First-principles data

| crystal | system | functional | remark | decadic logarithm of the reaction rate constant in cm³ per molecule per second at 100 °C in the high-pressure limit | decadic logarithm of the reaction rate constant in cm³ per molecule per second at 200 °C in the high-pressure limit | decadic logarithm of the reaction rate constant in cm³ per molecule per second at 300 °C in the high-pressure limit | decadic logarithm of the reaction rate constant in cm³ per molecule per second at 400 °C in the high-pressure limit |
|---|---|---|---|---|---|---|---|
| gas-phase ligand exchange SiH3N(CH3)2 + Zn(C2H5)2 → SiH3CH2CH3 + Zn(N(CH3)2)(C2H5) | - | transition-state theory with Eckart tunneling on r2SCAN-D4//ωB97X-D3(BJ) | not checked against measurements | -25.1 | -23.3 | -22.1 | -21.2 |
| gas-phase reaction HN(CH3)2 + cyclo[OSiH2OSiH2OSiH2OSiH2] → CH3N(CH3)SiH2OSiH2OSiH2OSiH2OH | second reactant: a molecular model of a siloxane ring of four Si; surface modeled: silica | transition-state theory with Eckart tunneling on ωB97M-V//ωB97X-D3(BJ) | not checked against measurements | -27.7 | -25.1 | -23.3 | -22.0 |
| gas-phase reaction Si(CH3)3(N(CH3)2) + HOSiH2OSiH2OH → Si(CH3)3(OSiH2OSiH2OH) + HN(CH3)2 | second reactant: a molecular model of a pair of neighbouring silanols; surface modeled: silica | transition-state theory with Eckart tunneling on ωB97M-V//ωB97X-D3(BJ) | not checked against measurements; a proton relay through the neighboring OH wasn't searched, and can be far lower; part of the path wasn't followed, so the barrier may be higher | -21.0 | -20.3 | -19.8 | -19.4 |
| vapor-phase oxidative addition (OA) step Rh(CH$_2$CHCH$_2$)(CO)$_2$ + SiH$_2$Cl$_2$ → Rh(CH$_2$CHCH$_2$)(SiH$_2$Cl)Cl(CO)$_2$ | - | transition-state theory with Eckart tunneling on PBE0-D3(BJ)//ωB97X-D3(BJ) | the same calculation in ωB97M-V missed its lab check on rates; may be far slower at low pressure | -25.0 | -23.0 | -21.6 | -20.7 |
| gas-phase ligand exchange between SiBr$_4$ and AlH$_3$ to form SiHBr$_3$ and AlH$_2$Br | - | transition-state theory with Eckart tunneling on PBE0-D3(BJ)//ωB97X-D3(BJ) | not checked against measurements; overstated, as the saddle lies below the reactants | -12.7 | -12.9 | -12.9 | -12.9 |
| gas-phase reaction Hf(CH3O)(MeCp)2(CH3) + cyclo[CH2SiH2CH2SiH2] → Hf(CH2SiH2CH2SiH2CH3)(CH3O)(MeCp)2 | second reactant: a molecular model of a carbosilane ring of two Si; surface modeled: a low-k organosilicate | transition-state theory with Eckart tunneling on ωB97M-V//ωB97X-D3(BJ) | not checked against measurements; another of the model's groups binds in the highest saddle, which may lie too low | -42.1 | -36.8 | -33.4 | -30.9 |
| gas-phase ligand exchange between ZnCl$_2$ and SiH$_2$Cl$_2$ to form ZnHCl and SiHCl$_3$ | - | transition-state theory with Eckart tunneling on PBE0-D3(BJ)//ωB97X-D3(BJ) | not checked against measurements | -24.6 | -22.3 | -20.8 | -19.8 |
| gas-phase reaction MoCl5 + cyclo[OSiH2OSiH2OSiH2OSiH2] → Mo(OSiH2OSiH2OSiH2OSiH2Cl)Cl4 | second reactant: a molecular model of a siloxane ring of four Si; surface modeled: silica | transition-state theory with Eckart tunneling on PW6B95-D3(BJ)//ωB97X-D3(BJ) | not checked against measurements | -21.8 | -20.7 | -19.9 | -19.3 |
| gas-phase reaction Si(CH3)3(N(CH3)2) + Si(O)(OSiH3)3 → Si(CH2)(CH3)2(N(CH3)2) + Si(OH)(OSiH3)3 | second reactant: a molecular model of a non-bridging oxygen, which is an Si-O radical; surface modeled: silica | transition-state theory with Eckart tunneling on PBE0-D3(BJ)//ωB97X-D3(BJ) | not checked against measurements; overstated, as the saddle lies below the reactants | -13.4 | -14.4 | -14.9 | -15.3 |
| the gas-phase reaction Hf(CH3)2Cp2 + SiH(OSiH3)3 → HfH(CH3)Cp2 + Si(CH3)(OSiH3)3 | second reactant: a molecular model of a hydride; surface modeled: silica | transition-state theory with Eckart tunneling on PBE0-D3(BJ)//ωB97X-D3(BJ) | not checked against measurements | -26.6 | -24.7 | -23.5 | -22.6 |
| gas-phase ligand exchange Co(acac)2 + BH3 → CoH(acac) + BH2OC(CH3)(CHC(CH3)(O)) | acac: acetylacetonate | transition-state theory with Eckart tunneling on PW6B95-D3(BJ)//ωB97X-D3(BJ) | not checked against measurements | -15.8 | -15.3 | -15.0 | -14.7 |
| formation of SiHCl$_2$ and HCl from SiHCl$_3$ and a free H atom via gas-phase abstraction | - | transition-state theory with Eckart tunneling on PBE0-D3(BJ)//ωB97X-D3(BJ) | - | -19.4 | -17.5 | -16.3 | -15.4 |
| bimolecular gas-phase abstraction step CH$_3$ + Al(CH$_3$)$_3$ → CH$_4$ + Al(CH$_2$)(CH$_3$)$_2$ | - | transition-state theory with Eckart tunneling on r2SCAN-D4//ωB97X-D3(BJ) | - | -16.1 | -15.4 | -14.9 | -14.5 |
| gas-phase reaction HN(CH3)2 + Si(CH3)(OSiH3)3 → CH4 + Si(OSiH3)3(N(CH3)2) | second reactant: a molecular model of a methyl; surface modeled: a low-k organosilicate | transition-state theory with Eckart tunneling on r2SCAN-D4//ωB97X-D3(BJ) | not checked against measurements | -37.4 | -32.6 | -29.5 | -27.2 |
| gas-phase ligand exchange between SiBr$_4$ and SiH$_3$N(CH$_3$)$_2$ to form SiBr$_3$N(CH$_3$)$_2$ and SiH$_3$Br | - | transition-state theory with Eckart tunneling on ωB97M-V//ωB97X-D3(BJ) | not checked against measurements; part of the path wasn't followed, so the barrier may be higher | -26.7 | -24.5 | -23.0 | -21.9 |
| gas-phase addition Mo((CH3)3CN)2(N(CH3)2)2 + H2 → MoH((CH3)3CNH)((CH3)3CN)(N(CH3)2)2 | - | transition-state theory with Eckart tunneling on PBE0-D3(BJ)//ωB97X-D3(BJ) | not checked against measurements; may be far slower at low pressure | -33.3 | -29.2 | -26.5 | -24.4 |
| bimolecular gas-phase abstraction step SiH$_3$ + HfCl$_4$ → SiH$_3$Cl + HfCl$_3$ | - | transition-state theory with Eckart tunneling on r2SCAN-D4//ωB97X-D3(BJ) | not checked against measurements; strong spin-orbit coupling is left out | -19.0 | -17.7 | -16.9 | -16.3 |
| gas-phase reaction HN(CH3)2 + Si(OCH3)(OSiH3)3 → Si(OH)(OSiH3)3 + N(CH3)3 | second reactant: a molecular model of a methoxy group; surface modeled: silica | transition-state theory with Eckart tunneling on r2SCAN-D4//ωB97X-D3(BJ) | not checked against measurements | -47.2 | -40.5 | -36.0 | -32.8 |
| homogeneous gas-phase silylation step MoCl$_4$ + SiH$_4$ → Mo(SiH$_3$)Cl$_3$ + HCl | - | transition-state theory with Eckart tunneling on CCSD(T)//ωB97X-D3(BJ) | not checked against measurements; its basis overbinds saddles with such heavy atoms, so the barrier is probably too low | -31.3 | -27.3 | -24.6 | -22.7 |
| the gas-phase oxidative addition Ir(acac)(CO)2 + SiH4 → IrH(SiH3)(acac)(CO)2 | acac: acetylacetonate | transition-state theory with Eckart tunneling on ωB97M-V//ωB97X-D3(BJ) | this method missed its lab check on rates; may be far slower at low pressure | -21.5 | -19.7 | -18.5 | -17.6 |
| the gas-phase protolysis TaCl5 + N2H4 → Ta(NH2NH)Cl4 + HCl | - | transition-state theory with Eckart tunneling on PW6B95-D3(BJ)//ωB97X-D3(BJ) | the same calculation in ωB97M-V missed its lab check on rates; overstated, as the saddle lies below the reactants | -15.0 | -15.1 | -15.1 | -15.1 |
| the gas-phase ligand exchange Pt(MeCp)(CH3)3 + SiH2Cl2 → PtH(MeCp)(CH3)2 + SiHCl2CH3 | - | transition-state theory with Eckart tunneling on PW6B95-D3(BJ)//ωB97X-D3(BJ) | not checked against measurements; part of the path wasn't followed, so the barrier may be higher | -37.2 | -32.7 | -29.8 | -27.7 |
| gas-phase ligand exchange Ir(acac)(CO)2 + AlCl3 → IrCl(CO)2 + Al(acac)Cl2 | acac: acetylacetonate | transition-state theory with Eckart tunneling on PW6B95-D3(BJ)//ωB97X-D3(BJ) | not checked against measurements; in ωB97M-V at 300 °C it's limited by collisions, so only an upper bound; overstated, as the saddle lies below the reactants | -9.6 | -9.6 | -9.6 | -9.7 |
| the gas-phase silylation Zn(C2H5)2 + SiH2Cl2 → Zn(SiHCl2)(C2H5) + C2H6 | - | transition-state theory with Eckart tunneling on CCSD(T)//ωB97X-D3(BJ) | not checked against measurements; its basis overbinds saddles with such heavy atoms, so the barrier is probably too low | -35.8 | -31.5 | -28.6 | -26.6 |
| gas-phase reaction Al(CH3CH(CH3)O)(CH3)2 + Si(OH)2(OSiH3)2 → Al(OSi(OH)(OSiH3)2)(CH3CH(CH3)O)(CH3) + CH4 | second reactant: a molecular model of a geminal silanol; surface modeled: silica | transition-state theory with Eckart tunneling on r2SCAN-D4//ωB97X-D3(BJ) | not checked against measurements; overstated, as the saddle lies below the reactants | -10.8 | -12.3 | -13.3 | -14.0 |
| gas-phase insertion Si(CH3)3(N(CH3)2) + SiF2 → CH3N(CH3)Si(CH3)2SiF2CH3 | - | transition-state theory with Eckart tunneling on ωB97M-V//ωB97X-D3(BJ) | this method missed its lab check on rates; may be far slower at low pressure | -33.8 | -30.0 | -27.6 | -25.8 |
| gas-phase proton-transfer reaction BCl3 + (CH3)2NNH2 → BCl2NHN(CH3)2 + HCl | - | transition-state theory with Eckart tunneling on PBE0-D3(BJ)//ωB97X-D3(BJ) | the same calculation in ωB97M-V missed its lab check on rates | -15.3 | -15.2 | -15.1 | -15.0 |
| the gas-phase ligand exchange SiCl4 + SiH2I2 → SiCl3I + SiH2ClI | - | transition-state theory with Eckart tunneling on CCSD(T)//ωB97X-D3(BJ) | not checked against measurements; its basis overbinds saddles with such heavy atoms, so the barrier is probably too low | -41.6 | -35.9 | -32.2 | -29.6 |
| the gas-phase ligand exchange RhCl(PF3)2 + Al(CH3)3 → Rh(CH3)(PF3)2 + Al(CH3)2Cl | - | transition-state theory with Eckart tunneling on PW6B95-D3(BJ)//ωB97X-D3(BJ) | not checked against measurements; in ωB97M-V at 300 °C it's limited by collisions, so only an upper bound; overstated, as the saddle lies below the reactants; the pair may be trapped as a complex | -9.5 | -9.5 | -9.4 | -9.4 |
| the gas-phase addition Nb((CH3)3CN)(N(CH3)2)3 + SiH4 → NbH(SiH3NC(CH3)3)(N(CH3)2)3 | - | transition-state theory with Eckart tunneling on r2SCAN-D4//ωB97X-D3(BJ) | not checked against measurements; may be far slower at low pressure | -21.7 | -20.1 | -19.1 | -18.3 |
| gas-phase reaction Hf(CH3)2Cp2 + SiF(OSiH3)3 → Hf(CH3)Cp2F + Si(CH3)(OSiH3)3 | second reactant: a molecular model of a fluoride; surface modeled: silica | transition-state theory with Eckart tunneling on r2SCAN-D4//ωB97X-D3(BJ) | not checked against measurements | -29.4 | -26.8 | -25.2 | -23.9 |
| the gas-phase protolysis ScCl3 + HCOOH → Sc(HCOO)Cl2 + HCl | - | transition-state theory with Eckart tunneling on r2SCAN-D4//ωB97X-D3(BJ) | the same calculation in ωB97M-V missed its lab check on rates; in ωB97M-V at 300 °C it's limited by collisions, so only an upper bound; overstated, as the saddle lies below the reactants | -9.4 | -9.4 | -9.3 | -9.3 |